DFT results

Compound	System	Theory	Magnetization integrated over the atomic spheres of the F at 6.41 fs [Bohr magnetons]	Magnetization integrated over the atomic spheres of the F at 13.59 fs [Bohr magnetons]	Magnetization integrated over the atomic spheres of the F at 20.55 fs [Bohr magnetons]	Magnetization integrated over the atomic spheres of the F at 30.39 fs [Bohr magnetons]	Magnetization integrated over the atomic spheres of the F at 42.17 fs [Bohr magnetons]	Magnetization integrated over the atomic spheres of the F at 53.34 fs [Bohr magnetons]
TiN(111), with a full layer of F in the places of the next N	recoil ejection of F from the surface, kick along the outward normal to the F atom, which has 3 F-Ti bonds to the surface and lies 0.02 Å below the highest atom, 0.93 nm² cell at 0 K, one trajectory after a recoil of 7.286 eV	r2SCAN molecular dynamics	0.00	0.00	0.00	0.00	0.34	0.42